Simulation summary

Q: What does DFT-PBEsol give for Bi1 Br6 Cs1 Na2 in R3, No. 146?
A: The θ_D from the mean sound velocity is 108.4 K.

Q: What does DFT-PBEsol give for Cu1 Te1 Y2 in R3m, No. 160?
A: The θ_D from the mean sound velocity is 233.9 K.

Task: estimate the PET-MAD-S 1.6 (machine-learned potential) result for Pb2SiGe2C in P3m1.
Answer: θ_D from the mean sound velocity 238.7 K

Q: What does DFT-PBEsol give for YAgSi in P-6m2?
A: The θ_D from the mean sound velocity is 357.7 K.

Q: What does DFT-PBEsol give for B2 P1 Sb1 in R3m, No. 160?
A: The θ_D from the mean sound velocity is 626.6 K.

Task: estimate the PET-MAD-S 1.6 (machine-learned potential) result for Ca2 Pb1 Se4 Sr1 in P2/m, No. 10.
Answer: θ_D from the mean sound velocity 268.9 K

Q: What does DFT-PBEsol give for Ca1 Mg3 N4 Sn1 in Cm, No. 8?
A: The θ_D from the mean sound velocity is 499.3 K.

Q: What does DFT-PBEsol give for ordered LiBeP0.5As0.5 in P-6m2, No. 187?
A: The θ_D from the mean sound velocity is 537.5 K.

Task: estimate the DFT-PBEsol result for B4 In1 Ti3 in Pmmm, No. 47.
Answer: θ_D from the mean sound velocity 743.3 K

Task: estimate the DFT-PBEsol result for Ta2NbIr in Ama2.
Answer: θ_D from the mean sound velocity 360.9 K

Task: estimate the DFT-PBEsol result for ordered LuP0.75Sb0.25 in Cmmm, No. 65.
Answer: θ_D from the mean sound velocity 307.6 K

Task: estimate the hybrid DFT (HSE06) result for Au1 Cu2 Mg1 in P4/mmm, No. 123.
Answer: θ_D from the mean sound velocity 275.6 K

Q: What does DFT-PBEsol give for CdBiP in C2?
A: The θ_D from the mean sound velocity is 155.1 K.

Task: estimate the DFT-PBEsol result for C1 Ge3 Si6 in Cm, No. 8.
Answer: θ_D from the mean sound velocity 530.2 K

Q: What does DFT-PBEsol give for Ni1 Ru2 in P-3m1, No. 164?
A: The θ_D from the mean sound velocity is 506.2 K.

Task: estimate the DFT-PBEsol result for ordered Mg0.25Cd0.5Zn0.25O in Cm, No. 8.
Answer: θ_D from the mean sound velocity 306.6 K

Task: estimate the DFT-PBEsol result for B1 Ga1 P2 in P-4m2, No. 115.
Answer: θ_D from the mean sound velocity 618.5 K

Q: What does DFT-PBEsol give for Ba1 Sn2 Te4 Tl2 in C2/m, No. 12?
A: The θ_D from the mean sound velocity is 142.5 K.

Task: estimate the BEEF-vdW result for Al1 Na1 Te2 in P-3m1, No. 164.
Answer: θ_D from the mean sound velocity 228.9 K

Task: estimate the DFT-PBEsol result for CsBeBr3 in C2/m.
Answer: θ_D from the mean sound velocity 110.8 K

Task: estimate the DFT-PBEsol result for Cu2HfSe3 in P21/m.
Answer: θ_D from the mean sound velocity 222.9 K

Task: estimate the DFT-PBEsol result for As1 Cd1 Ge1 P1 in I212121, No. 24.
Answer: θ_D from the mean sound velocity 292.1 K

Q: What does AM05 give for Mg1 Si1 Te4 Tl2 in I-42m, No. 121?
A: The θ_D from the mean sound velocity is 137.0 K.

Task: estimate the PBEsol+D3 result for Ga2 Si1 Te1 in I-42d, No. 122.
Answer: θ_D from the mean sound velocity 291.5 K

Task: estimate the DFT-PBEsol result for As1 Na1 O5 Zr1 in C2/c, No. 15.
Answer: θ_D from the mean sound velocity 421.0 K

Q: What does DFT-PBEsol give for Ir1 Mo1 Ti1 Zr1 in F-43m, No. 216?
A: The θ_D from the mean sound velocity is 369.5 K.

Task: estimate the DFT-PBEsol result for In2 S2 Se1 in Immm, No. 71.
Answer: θ_D from the mean sound velocity 255.9 K

Task: estimate the DFT-PBEsol result for Sr2SnSe3 in P-3m1.
Answer: θ_D from the mean sound velocity 252.8 K

Q: What does DFT-PBEsol give for HfScSi in Ima2?
A: The θ_D from the mean sound velocity is 375.6 K.

Q: What does hybrid DFT (HSE06) give for Na1 O4 Se1 in P-1, No. 2?
A: The θ_D from the mean sound velocity is 289.8 K.

Q: What does DFT-PBEsol give for ZrTa in P4/nmm?
A: The θ_D from the mean sound velocity is 252.6 K.

Task: estimate the DFT-PBEsol result for Pb1 Sr4 Te5 in I4/mmm, No. 139.
Answer: θ_D from the mean sound velocity 198.4 K